Within DFT (PBEsol), AlGa3As2Sb2 (P3m1) (remark: without LO-TO splitting) is found to have a top zone-centre optical mode of 345 cm-1.
Within SevenNet-0 (machine-learned potential), Re2FeSn3 (Cmmm) (remark: without LO-TO splitting) is found to have a top zone-centre optical mode of 208 cm-1.